Simulation summary

| crystal | functional | remark | free energy of reaction, ΔG_r, at 300 °C and a partial pressure of 1 bar for each gas [eV] |
|---|---|---|---|
| reaction RuCp2(g) + 1/3 (CH3)3CNH2(g) → Ru(s) + 2 CpH(g) + 1/3 CH3CCH(g) + 1/3 HCN(g) | optB88-vdW//rev-vdW-DF2 | this method missed its lab check, putting depositions too far uphill | 0.15 |